CeZnIn [P6$_3$/mmc]; DFT (PBEsol); formation energy per atom -0.31 eV per atom
Sr$_4$SO$_3$ [P-43m]; DFT-LDA; electron band mass 0.39 m0
RbCuF$_6$ [R-3]; PBEsol+DMFT; calculated energy band gap 2.46 eV
C$_{23}$H$_{12}$F$_3$NO$_6$S$_4$ [P-1]; RS-DDH; calculated minimum vertical band gap 2.673 eV
WMo$_3$S$_2$Te$_6$ [Imm2], +1.5% biaxial strain in the (010) plane, other dimensions held; MS2; calculated energy band gap 0.38 eV
BeZnSe$_2$ [Cm], -0.8% uniaxial strain along [010]; HSE06 hybrid DFT; volume per atom 19.8 Å³/atom
Ta$_6$FeSb$_2$ [P-62m]; HSE06 hybrid DFT; electronic DOS in a window of about ±0.2 eV centered on the Fermi energy 0.432 states/eV per atom; Voigt–Reuss–Hill shear modulus 79.07 GPa; Young's modulus (Voigt–Reuss–Hill average) 209.9 GPa; single-crystal elastic constant C11 329.7 GPa; single-crystal elastic constant C12 162.0 GPa; single-crystal elastic constant C13 143.4 GPa
CoCuIn [I4mm], at 8 GPa; HSE06 hybrid DFT; electronic DOS in a window of about ±0.2 eV centered on the Fermi energy 0.256 states/eV per atom; Fermi velocity averaged over the Fermi surface 8.069 10⁵ m/s
C4F6 [R-3m]; DFT-LDA; volume per atom 12.1 Å³/atom
Cu$_2$In$_2$SSe$_3$ [P1]; DFT (PBEsol); formation energy per atom -0.43 eV per atom
Al$_7$AsSb$_6$ [I-4m2]; MACE-MPA-0 (machine-learned potential); single-crystal elastic constant C44 33.62 GPa; isotropic Poisson ratio (VRH) 0.300; H$_V$ (empirical estimate) 3.862 GPa; speed of sound (longitudinal, polycrystalline) 4.683 km s⁻¹; polycrystalline transverse sound velocity 2.503 km s⁻¹; Debye temperature (elastic) 271.3 K
Li2GaAlO4 [Pmn21]; HSE06 hybrid DFT; calculated minimum vertical band gap 5.704 eV
rock-salt TlCl, -2% biaxial strain in the (110) plane; PET-OMat-S (machine-learned potential) (remark: without LO-TO splitting); highest phonon wavenumber at q = 0 (without LO–TO splitting) 77 1/cm; vs measured: unstrained TlCl (Pm-3m): zone-centre TO phonon 63.7 cm⁻¹ (single crystal, 298 K)
Fe$_{10}$SnGe [C2/m]; r2SCAN meta-GGA; volume per atom 12.6 Å³/atom
SrPdF$_5$ [Immm]; SevenNet-0 (machine-learned potential) (remark: doubtful: it relaxed to a cell whose proportions differ from the given one's by over 8%); volume per atom 17.9 Å³/atom
Mn$_2$Mo$_2$Cr$_3$Ru [Pmmm], at 6 GPa; DFT (PBEsol) (remark: doubtful); volume per atom 12.4 Å³/atom